ordered GaTe0.5Se0.5 (P6_3mc, #186), ultrathin sheet, 1-layer-thick film by HSE06@PBE (remark: doubtful) -> electron affinity (EA) 3.5 eV
Ba2SnPbZr4O12 (Amm2, #38) by GGA-PBEsol (remark: doubtful) -> electron band mass 1.08 m_0